First-principles data

With transition-state theory on ωB97M-V//r²SCAN+rVV10, we obtain for the reaction O-H* + O-SiH2I* → (O)2SiH2* + HI (later ligand exchange; following O-H* + SiH2I2 → O-SiH2I* + HI; the grafted Si is bonded to one O of the surface) on amorphous SiO2 with a surface OH concentration of 4.1 per nm² (1.45 nm² cell) (remark: r2SCAN+rVV10 missed its lab check on barriers; one patch of a glass that a learned potential made) a log₁₀ of the first-order rate constant for barrier crossing at 100 °C, in s⁻¹ of 0.2, a log₁₀ of the first-order rate constant for barrier crossing at 200 °C, in s⁻¹ of 2.5, a log₁₀ of the first-order rate constant for barrier crossing at 300 °C, in s⁻¹ of 3.9 and a log₁₀ of the first-order rate constant for barrier crossing at 400 °C, in s⁻¹ of 4.9.
Calculations on the model's 19 Si atoms bonded to four Si in the Si0.75Ge0.25 in a stack of SiO2 on Si0.75Ge0.25(110) strained to Si with PBEsol on HSE06 geometries (remark: atoms' shifts narrowly missed their lab check; one small model of the interface; the frozen core made Si's shifts 12% too large in test molecules) yield a mean initial-state Si 2p BE shift vs. the mean line inside the Si0.75Ge0.25 of -0.08 eV, a lower end of the range of initial-state Si 2p binding energy shifts from the average line inside the Si0.75Ge0.25 of -0.36 eV and a highest initial-state contribution to the Si 2p XPS shift from the mean line inside the Si0.75Ge0.25 of 0.11 eV.
Calculations on dissociative electron attachment to gas-phase AlHI2 yielding H⁻ and AlI2 with ωB97M-V//ωB97X-D3(BJ) (remark: not checked against measurements) yield a thermodynamic threshold energy at 0 K of 2.67 eV.
With HSE06, we obtain for polar orthorhombic HfO2 doped with 6.25% La (cation-site basis) with both compensating (1.56%) and uncompensated (1.56%) vacancies on the O sites (stress-free, one quasi-random Hf30La2O62 cell) (remark: not checked against measurements) a theoretical energy gap (counting any defect levels) of 1.30 eV.
Calculations on the reaction C2* → 2 C* on Al/Co-terminated CoAl(110) with optB88-vdW//rev-vdW-DF2 (remark: not checked against measurements; the program warned about an electronic state) yield a reaction energy relative to isolated adsorbed species, without coadsorbate interactions of -0.02 eV.
Calculations on a Ga atom (bonded to 4 O; to 5 O without the defect; 2.84 Å from the defect) at an O vacancy (charge +2; the missing O was bonded to 3 Ga; nearest metals Ga at 2.3 Å, Ga at 2.3 Å, Ga at 2.6 Å, Ga at 2.8 Å and Ga at 3.5 Å) in amorphous Ga-Zn-O with Ga:Zn = 5:1 with r2SCAN (remark: not checked against measurements; a learned potential made the glass; without the cell's charged background, about 0.2 eV higher per unit of positive charge; with the core hole its sign may differ) yield an initial-state Ga 1s core-level binding energy shift relative to the Ga average in the defect-free film of 0.20 eV and an initial-state Ga 1s core-level shift (CLS) from the same atom's binding energy in the pristine structure of 0.14 eV.
Calculations on solid B3N3H3Br3 (SMILES BrB1NB(Br)NB(Br)N1) (molecular crystal, space group Pnma, 4 formula units per primitive cell) with rev-vdW-DF2 (remark: this method missed its lab check on differences between like compounds; melting and decomposition are ignored; this functional's sublimation energies depend on the pseudopotentials) yield a log₁₀[p_vap(25 °C)/Pa] of -1.2, a log₁₀[p_vap(50 °C)/Pa] of 0.0, a log₁₀[p_vap(100 °C)/Pa] of 1.9, a log₁₀[p_vap(150 °C)/Pa] of 3.4 and a T_sub(P_vap = 1 Torr) of 379 K.
With PBEsol + defect scattering theory, we obtain for Ag at a substitutional site in cubic Al (aluminum) (Fm-3m) a residual resistivity per atomic percent in the dilute limit of 1.14 μΩ cm per at.%.
With ωB97M-V//PBE0-D3(BJ), we obtain for the gas-phase reaction TaF4(NHMe) → TaF4 + NHMe (remark: not checked against measurements) a reaction enthalpy for bond cleavage at 298 K of 380.8 kJ mol⁻¹, a Gibbs energy change on reaction at 298 K and 1 bar of 328 kJ mol⁻¹, a Gibbs energy change on reaction at 500 K and 1 bar of 291 kJ mol⁻¹ and a Gibbs energy change on reaction at 700 K and 1 bar of 255 kJ mol⁻¹.
Calculations on P21/c monoclinic ZrO2 with 6.25% Al and 6.25% Ga cation-site substitution and 3.12% compensating O-site vacancies (stress-free, one quasi-random Zr28Al2Ga2O62 cell) with r²SCAN+rVV10 yield a Born effective charge Z* of Al (average) of 3.42 e, a Born effective charge Z* of Zr (average) of 5.19 e, a Born effective charge Z* of Ga (average) of 3.46 e and a Born effective charge Z* of O (average) of -2.57 e.
Calculations on the reaction H* + H* → H2(g) (recombinative desorption) at the two atoms of the upper terrace's last dimer (Ge-H and Ge-H) on rebonded SB-stepped Si(001)-2×1 surface (otherwise bare) (4.73 nm² cell) with r²SCAN+rVV10 (remark: the steps were kept buckled, though a level form with spins is lower in some methods) yield a d(H–H) at the TS (bond formed) of 0.96 Å, a TS bond length of the shorter of the two Ge–H bonds that are cleaved of 1.82 Å, a transition-state interatomic distance of the Ge–H bond broken in the reaction, larger of two values of 1.93 Å and a νi(TS), lower bound of 922 cm⁻¹.
Calculations on an O atom (bonded to 1 In, 1 Ga and 1 Zn; 3.94 Å from the defect) at an O vacancy holding one H (charge +1; as H on metal; the missing O was bonded to 2 In, 1 Ga and 1 Zn; nearest metals In at 2.1 Å, Zn at 2.2 Å, In at 2.2 Å, Ga at 2.5 Å and Zn at 3.0 Å) in amorphous multicomponent oxide with In, Ga and Zn cations in a mole ratio of 2:1:1 with LAK on r²SCAN geometries (remark: such values missed their lab check; a learned potential made the glass) yield a ¹⁷O NMR quadrupolar coupling parameter C_Q of 3.16 MHz.
With ωB97X-D3(BJ), we obtain for gaseous Ir(SiH2Cl)Cl2 an electric dipole moment of 0.96 D.
With r²SCAN ΔSCF, we obtain for Be replacing Ga in beta-gallium(III) oxide (charge -1, on the Ga site with 4 O at 1.84 to 1.87 Å, atom: O with 1 Be at 1.68 Å and 2 Ga at 1.92 Å, 1.7 Å from the defect) (remark: such values missed their lab check) an O 1s binding energy shift with respect to the corresponding site in the pristine bulk of -0.94 eV, an O 1s core-level binding energy shift relative to the average over O sites in the perfect crystal of -1.17 eV, an O 1s BE shift due to initial-state effects, relative to the same lattice site in the pristine bulk of -1.05 eV and a ΔEB(O 1s) due to final-state effects (vs. the same site in the pristine host) of 0.11 eV.
With HSE06 on r²SCAN geometries, we obtain for a Zn atom (bonded to 4 O at 1.94 to 2.05 Å) in amorphous multicomponent oxide with In, Ga and Zn cations in a mole ratio of 2:1:2 (defect-free, quenched sample 4) (remark: such values missed their lab check; a learned potential made the glass) a ⁶⁷Zn C_Q of 14.7 MHz.
Calculations on [Fe(H2O)6]^3+ + CH2N5^- <=> [Fe(CH3N5)(OH)(H2O)4]^2+ + H2O (aqueous) (ligand, in any protonation state: 5-aminotetrazolate) with PBE0-D3(BJ)/SMD//B3LYP-D4 with 12 explicit outer waters (remark: the same calculation in ωB97M-V/SMD missed its lab check; the method's mean absolute error on like measurements is 2.2 log units) yield a log10 of the stability constant at 25 °C of 6.5.